[DFT (PBEsol)] (OH + H)/Si(100)-(2×1) with one pair on every dimer and all pairs oriented alike along the row, band of the N-C stretch of CH3 bonded to N (mixed with the C-C stretch of CH3 bonded to C; the lower in wavenumber of 2 such; 3 modes per cell) at the reacting site after the step O-H* + Hf(NEtMe)4 → O-Hf(NEtMe)3* + HNEtMe, 1.2 nm² supercell (remark: the product may have lower forms): harmonic vibrational frequency (intensity-weighted average) = 993 1/cm
[DFT (r2SCAN)] monoclinic HfO2 in P21/c, C on O's site next to Sn on Hf's site, charge +4, at a 3-fold site of O, C1 symmetry, local vibrational mode: the 3rd highest of 3, mostly of atoms other than the defect's C (remark: its lab check passed, but had no case like this): harmonic wavenumber = 1087 1/cm
[DFT (PBEsol)] amorphous SiO2 with 4.1 OH per nm², band of the O-H stretch of hydrogen-bonded OH bonded to Si (the lower in wavenumber of 2 such; one mode per cell) at the reacting site after the step O-H* + SiH3(NiPr2) → O-SiH3* + HNiPr2, 1.5 nm² cell (remark: such values missed their lab check in r2SCAN+rVV10; one small patch, and a learned potential made the glass; the product may have lower forms): harmonic wavenumber = 3147 1/cm
[RPBE at r2SCAN's lattice] 4H-SiC in P6_3mc, C(i)–Sc(Si) complex, 4H polytype, charge -2, Cs symmetry, local vibrational mode: the 3rd highest of 3, in a phonon gap (remark: its lab check passed, but had no case like this): harmonic wavenumber = 650 1/cm
[r2SCAN+rVV10] β-Si3N4(0001) surface terminated with 6.0 NH2 and 6.0 NH per nm², band of the scissor of NH2 bonded to Si (one mode per cell) at the reacting site before the step N-MoCl4* + NH3 → N-MoCl3(NH2)* + HCl (earlier: MoCl5 binds at N-H and loses Cl as HCl; one surface proton had also moved), 1.5 nm² supercell (remark: such values missed their lab check in r2SCAN+rVV10): harmonic wavenumber = 1541 1/cm, harmonic frequency ω of the deuterated analog (D for H) = 1147 1/cm
[PBEsol at r2SCAN's lattice] α-Al2O3 in R-3c, H(i)–Y(Al) complex, charge -1, C3 symmetry, local vibrational mode: the highest of 2, an asymmetric Al-H-Y stretch (remark: rough, as the stretch pulls hard on its neighbours): harmonic wavenumber = 2409 1/cm
[HSE06 at r2SCAN's lattice] wurtzite GaN in P63mc, Si on N's site, charge -1, C3v symmetry, local vibrational mode: the highest of 2, 2-fold degenerate, in a phonon gap (remark: its lab check passed, but had no case like this): harmonic wavenumber = 518 1/cm
[DFT (PBEsol)] H-terminated Ge(110) (apart from the reaction site), band of the wag of PH2 bonded to Ge (one mode per cell) at the reacting site after the step PH3(g) → PH2* + H* (at two bonded surface atoms (bare Ge and bare Ge)), 1.4 nm² supercell (remark: the product may have lower forms): harmonic wavenumber = 607 1/cm